DFT results

compound & symmetry & method & number of 5p electrons per barium atom in filled states & band center ε_5p − E$_F$ of occupied Ba states [eV] & number of 4d electrons per rhodium atom in filled states & band center ε_4d − E$_F$ of occupied Rh states [eV] & number of 3d electrons per zinc atom in filled states & band center ε_3d − E$_F$ of occupied Zn states [eV] \\
\hline
Zn$_2$RhBa$_2$ & C2/m & r2SCAN meta-GGA & 6.0 & -13.95 & 9.0 & -1.78 & 10 & -7.30 \\